First-principles data

- K<sub>2</sub>SnCl<sub>2</sub>F<sub>4</sub> [I4/mmm]: DFT-r2SCAN electron density of states mass 0.71 m_e, effective density of conduction states at 300 K 1.5e+19 per cm³, distance to the next conduction band 2.49 eV, hole mass 11 m_e, hole density of states mass 18 m_e, effective density of valence states at 300 K 1.9e+21 per cm³